DFT results

## gaseous HfS⁺, doublet, cation of: hafnium monosulfide
ωB97X-D3(BJ) results
ZPVE: 0.037 eV
ω_harm: 603 cm^-1

## gaseous SiEt(NMe2), name: (dimethylamido)(ethyl)silicon
ωB97X-D3(BJ) results
ZPVE: 4.058 eV

## gaseous Rh(CO)3, name: tricarbonylrhodium
ωB97X-D3(BJ) results
ZPVE: 0.626 eV
harmonic frequency of the softest vibrational mode: 32 cm^-1
max. harmonic vib. freq.: 2199 cm^-1

## gaseous Si2Cl6⁻, doublet, anion of: hexachlorodisilane (HCDS)
ωB97X-D3(BJ) results
ZPVE: 0.288 eV
harmonic frequency of the softest vibrational mode: 20 cm^-1
max. harmonic vib. freq.: 561 cm^-1